Simulation summary

Task: estimate the PET-OMat-S (machine-learned potential) result for Al4CoRh5 [P4/mmm].
Answer: average volume per atom 13.4 Å³ per atom

Q: What does MS1 give for Cl_{Se} (site 3 of 3) in PtSSe3Ta [P3m1] (1/12 substitution)?
A: The DOS within ~0.4 eV of EF is 0.407 states/eV per atom.

Q: What does optB86b-vdW give for the (100) BPSe4 surface [I-4] (film thickness 8.4 Å) (remark: doubtful: it includes the strain energy of another functional's geometry)?
A: The surface energy is 0.62 J/m².

Q: What does DFT (PBEsol) give for a (001)-oriented film of CoSe2 (ca. 10 Å thick, outermost selenium exchanged for sulfur)?
A: The mean nearest-neighbor separation is 2.256 Å, the vertical height h between the lowest and highest atoms is 7.601 Å and the nearest-neighbour distance from a substitution site to the rest of the slab is 2.190 Å.